1. α-aluminum(III) oxide, point defect Pt<sub>Al</sub>, charge 0, spin 1/2, about C1 symmetry, nucleus: O with 3 Al at 1.80 to 1.92 Å and 1 Pt at 2.14 Å, 2.14 Å from the atom with the most spin: DD-PBE0 on HSE06 geometries ¹⁷O isotropic hyperfine coupling constant -103 MHz, A<sub>dip</sub>(¹⁷O) (A∥ = A<sub>iso</sub> + 2A_dip) -24.2 MHz, ¹⁷O quadrupole coupling constant 2.58 MHz, spin density integrated over the atom's Voronoi cell 0.138 electrons
2. m-hafnium(IV) oxide, (Nb<sub>Hf</sub> + In<sub>Hf</sub>) complex, charge -1, spin 1/2, about C1 symmetry, nucleus: O with 3 Hf at 2.15 to 2.26 Å and 1 Nb at 2.16 Å, 2.16 Å from the atom with the most spin: DFT-HSE06 ¹⁷O isotropic hyperfine coupling constant 1.44 MHz, A<sub>dip</sub>(¹⁷O) (A∥ = A<sub>iso</sub> + 2A_dip) -4.04 MHz, ¹⁷O quadrupole coupling constant -1.08 MHz, η 0.17, spin density integrated over the atom's Voronoi cell 0.036 electrons, p-orbital spin population in the atom's PAW sphere 0.009 electrons